When cubic Mg₄Pd₃Sb₄ (magnesium palladium antimonide) in P-43m, #215 is calculated with DFT-r2SCAN, the volume is 22.1 Å³ per atom.
When triclinic CuTa₁₆Mo₇O₄₈ (copper tantalum molybdenum oxide) in P1, #1 is calculated with r2SCAN+U (remark: the magnetic order is undecided), the magnetization M is 0.12 Bohr magnetons per atom.
When the (010) surface of FeCoSi2 in P21 is calculated with DFT-r2SCAN, the surface energy is 2.18 J/m2.
When Tm5PdGe2 in Cmcm is calculated with revTPSS, the volume is 23.1 Å³ per atom.
When the (0001) facet of rhombohedral CuAl₃O₆ (copper aluminum oxide) in R-3, #148 is calculated with r2SCAN+U, the ionisation energy is 6.42 eV.
When Hf4Ru5Si in R-3m is calculated with DFT-r2SCAN, the mass per unit volume is 12.95 g/cc, the E_hull (compound itself excluded from the hull) is 32 meV atom⁻¹, the cohesive energy (E_coh) is 6.98 eV atom⁻¹ and the DOS at the Fermi level is 0.06 per eV per atom.
When trigonal Mg-Hg compound MgHg₂ in P-3m1, #164 is calculated with r2SCAN+U+rVV10, the mass per unit volume is 10.74 g/cc, the E_hull (compound itself excluded from the hull) is 36 meV atom⁻¹ and the DOS at the Fermi level is 0.35 per eV per atom.
We ran DFT-PBEsol on orthorhombic Cs₂Pd₃S₄ (cesium palladium sulfide) in Fmmm, #69 and found that its mass per unit volume is 5.07 g/cc and its E_hull (compound itself excluded from the hull) is -88 meV atom⁻¹. In the lab, Cs2Pd3S4 (C2/m) shows a density of 4.93 g/cm³ (pycnometry).